Calculated properties

r2SCAN gives Ag1 Ir1 Zn4 (C2/m, #12) a density of states at the Fermi energy including spin-orbit interaction of 0.30 per eV per atom.
r2SCAN predicts that Al1 In2 Ir2 Ni1 Zr3 (Amm2, #38) has a density of states at the Fermi energy including spin-orbit interaction of 0.37 per eV per atom.
r2SCAN predicts that Ir1 Sc2 Zn1 (P4/mmm, #123) has a density of states at the Fermi energy including spin-orbit interaction of 0.39 per eV per atom and an atomisation energy per atom including spin-orbit effects of 4.74 eV atom⁻¹.
r2SCAN+rVV10 predicts that La5 Rh1 Te4 (I4/mmm, #139) has a density of states at the Fermi energy including spin-orbit interaction of 0.56 per eV per atom.
r2SCAN+rVV10 gives La2Sc2CBi2 (I4/mmm) a density of states at the Fermi energy including spin-orbit interaction of 0.61 per eV per atom.
r2SCAN gives Al1 Rh1 Ru1 Ta1 (F-43m, #216) a density of states at the Fermi energy including spin-orbit interaction of 0.65 per eV per atom and an atomisation energy per atom including spin-orbit effects of 6.37 eV atom⁻¹.
r2SCAN+rVV10 gives H1 I1 Pa1 S1 (R3m, #160) a density of states at the Fermi energy including spin-orbit interaction of 0.60 per eV per atom.
r2SCAN predicts that Cs3 Sn4 Zn1 (Pmmn, #59) has a density of states at the Fermi energy including spin-orbit interaction of 0.33 per eV per atom.
r2SCAN gives Ga2 Mg3 Sn2 (C2/m, #12) a density of states at the Fermi energy including spin-orbit interaction of 0.29 per eV per atom.
r2SCAN predicts that Y8Rh3Pt2 (Cmmm) has a density of states at the Fermi energy including spin-orbit interaction of 0.73 per eV per atom and an atomisation energy per atom including spin-orbit effects of 5.36 eV atom⁻¹.
r2SCAN predicts that Al7 Au3 Tb1 (R-3c, #167) has a density of states at the Fermi energy including spin-orbit interaction of 0.18 per eV per atom.
r2SCAN gives Au1 Sn2 Ti8 (C2/m, #12) a density of states at the Fermi energy including spin-orbit interaction of 0.70 per eV per atom.
r2SCAN+rVV10 gives Ag1 I1 In2 Po3 (Cm, #8) a density of states at the Fermi energy including spin-orbit interaction of 0.004 per eV per atom.
r2SCAN gives Ba2Au6GaSi (Fm-3m) a density of states at the Fermi energy including spin-orbit interaction of 0.26 per eV per atom.
r2SCAN gives Ge2 Ir1 Mg2 (C2/m, #12) a density of states at the Fermi energy including spin-orbit interaction of 0.29 per eV per atom.
r2SCAN predicts that Ag1 Au4 Ba8 (C2/m, #12) has a density of states at the Fermi energy including spin-orbit interaction of 0.90 per eV per atom.
r2SCAN predicts that Sr2PdIn2Sn4 (I4/mmm) has a density of states at the Fermi energy including spin-orbit interaction of 0.40 per eV per atom.
r2SCAN predicts that Mn1 Ni1 Rh1 Sn1 (I-4m2, #119) has a density of states at the Fermi energy including spin-orbit interaction of 0.37 per eV per atom.
r2SCAN gives As1 C1 Ta1 Ti1 (P-3m1, #164) a density of states at the Fermi energy including spin-orbit interaction of 0.17 per eV per atom.
r2SCAN predicts that Ba2 Mg1 Rh4 Sb3 (P-4m2, #115) has a density of states at the Fermi energy including spin-orbit interaction of 0.72 per eV per atom.
r2SCAN+rVV10 predicts that Ba3 Ir1 Sr1 (Cc, #9) has a density of states at the Fermi energy including spin-orbit interaction of 0.75 per eV per atom.
r2SCAN gives Y2AuZn2 (C2/m) a density of states at the Fermi energy including spin-orbit interaction of 0.77 per eV per atom.
r2SCAN predicts that Au4 Cu2 In1 Zn1 (R-3m, #166) has a density of states at the Fermi energy including spin-orbit interaction of 0.28 per eV per atom.
r2SCAN predicts that Ca3Ta3NbN8 (R-3m) has a density of states at the Fermi energy including spin-orbit interaction of 0.22 per eV per atom and an atomisation energy per atom including spin-orbit effects of 6.26 eV atom⁻¹.